With r2SCAN+rVV10, we obtain for RhS2O6F2 (space group P-1) a NN S–O separation of 1.43 Å, a NN S–F separation of 1.56 Å and a NN Rh–O separation of 2.07 Å. Calculations on Sn2Pd6Sc (space group C2/m) with r²SCAN yield a NN Pd–Sn separation of 2.67 Å and a NN Sc–Pd separation of 2.67 Å. With r²SCAN, we obtain for AgPt2Zr2 (space group P4/mbm) a Drude plasma frequency of 4.06 eV, a v_F,rms of 4.10 ×10⁵ m/s, a ρ_0λ product of 13.3 ×10⁻¹⁶ Ω m², a ħω_p,min of 3.88 eV, an ω_p,max of 4.41 eV and a ρ_0λ along the best axis of 12.6 ×10⁻¹⁶ Ω m². With r2SCAN+rVV10, we obtain for Sr3P4 (space group Fdd2) an electron density-of-states effective mass of 1.0 m₀, an effective density of states in the conduction band at 300 K of 2.5e+19 cm⁻³, a spacing of the two lowest CBs of 0.00 eV, a hole eff. mass of 1.9 m₀, a valence-band density-of-states effective mass of 3.9 m₀ and a valence-band effective DOS at 300 K of 1.9e+20 cm⁻³. With r²SCAN, we obtain for GaRhNb2 (space group Pmmm) an interband ε_2 at 0.5 eV of 56, an interband ε_2 at 0.75 eV of 44, an interband ε_2 at 1 eV of 33, an interband ε_2 at 1.25 eV of 29, an interband ε_2 at 1.5 eV of 27 and an interband ε_2 at 2 eV of 26. Calculations on the Mössbauer hyperfine parameters of 193Ir in Ga2IrNi3 (space group P2/m) with r²SCAN yield a δ_IS (Ir, rel. to Ir metal) of 0.19 mm/s. Calculations on NiNaCs2Cl6 (space group P-3m1) with r2SCAN+U+rVV10 yield a Na quadrupolar coupling magnitude of 1.15 MHz, a highest ν_NQR(Na) of 0.575 MHz, a V_zz(Ni) of -0.07 ×10²¹ V/m², an EFG asymmetry (Ni) of 0.00, a Ni quadrupolar coupling magnitude of 0.257 MHz and a highest ν_NQR(Ni) of 0.129 MHz. Calculations on KCs2AsO4 (space group P2_1/m) with r²SCAN yield a modulus of rigidity of 12.1 GPa, a modulus of elasticity in tension of 31.9 GPa, a Poisson ratio (ν) of 0.32, a density ρ of 4.25 g/cm3, a K of 28.3 GPa and an A_U of 0.73. With r²SCAN, we obtain for BiPdTi (space group I4/mmm) a volume dependence of the magnetic moment, ∂ln m/∂ln V of -0.09 and a K of 89.6 GPa. Calculations on Au4CaSi2 (space group Cmmm) with r²SCAN yield an optical dielectric constant (real part, 633 nm) of -4.7 and an imaginary permittivity ε″ at 633 nm of 15. Calculations on Cr3MnTl3Se8 (space group R-3m) with r²SCAN yield an electronic density of states at the Fermi level N(E_F) of 0.14 per eV per atom. Calculations on AgPd(IO3)3 (space group P-1) with r²SCAN yield a second-order elastic constant C45 of 0.7 GPa, a second-order elastic constant C46 of 1.4 GPa and a second-order elastic constant C56 of -6.6 GPa.